We ran r2SCAN meta-GGA on Zr2GaN in P63/mmc and found that its incompressibility is 156 GPa.

We ran r2SCAN meta-GGA on Y3Mg3IrCuAg in P-6 and found that its incompressibility is 67 GPa.

We ran r2SCAN meta-GGA on RhGa2Al in Cmcm and found that its incompressibility is 119 GPa.

We ran r2SCAN meta-GGA on ZrIr2Pt in P4/mmm and found that its incompressibility is 276 GPa.

When Y6AsP3S2 in C2/m is calculated with r2SCAN meta-GGA, the incompressibility is 91 GPa.

When Mg3IrZn8 in R3m is calculated with r2SCAN meta-GGA, the incompressibility is 99 GPa.

We ran r2SCAN meta-GGA on Ca3Ni3Si2 in Pnma and found that its incompressibility is 55 GPa.

When Y2ScSnC in P4/mmm is calculated with r2SCAN meta-GGA, the incompressibility is 92 GPa.

When SrMg6Au4 in P-6m2 is calculated with r2SCAN meta-GGA, the incompressibility is 65 GPa.

We ran r²SCAN+rVV10 on bismuth(III) azide in P-1 and found that its incompressibility is 26 GPa.

We ran r2SCAN meta-GGA on Fe3B2 in Immm and found that its incompressibility is 219 GPa.

We ran r2SCAN meta-GGA on Ti3Sn in Pm-3m and found that its incompressibility is 109 GPa.